Simulation summary

PtSeTe [P21/m], (010) surface, 7.8 Å film | r2SCAN | work function: 5.2 eV
Rh3Ga [Pm-3m], (111) surface, 8.8 Å film | r2SCAN | work function: 4.9 eV
Sc5Ag4Al (110) surface [P4/mmm], 4.8 Å thick film | r2SCAN+D3(BJ) | work function: 3.7 eV
BaZnAl3 (100) surface [I-4m2], 6.7 Å thick film | r2SCAN+SOC | work function: 3.4 eV
Ta2WMn, (100) slab, approx. thickness: 9 Å, orientation: {110} (parent cubic basis) | HSE06 | work function: 4.8 eV
Bi2AsS [R-3m], (11-20) surface, 6.0 Å film | r2SCAN | work function: 4.5 eV
MgPd3Au3 (10-10) surface [P6_3/m], 12.8 Å thick film | vdW-DF3-opt2 | work function: 5.1 eV
FeCo3Ga2 (110) surface [P4/mmm], 4.0 Å thick film | HSE12s (remark: doubtful) | work function: 4.4 eV
CrN2 [P-6m2], (11-20) surface, 9.4 Å film | TM (remark: doubtful) | work function: 3.3 eV
Hf3N (11-20) surface [R-3c], 11.0 Å thick film | r2SCAN+SOC | work function: 3.3 eV
Ti3MoIr (001) surface [Cmcm], 4.4 Å thick film | HSE06 | work function: 4.3 eV
LaFe [R-3m], (11-20) surface, 7.9 Å film | HSE06 (remark: doubtful) | work function: 2.9 eV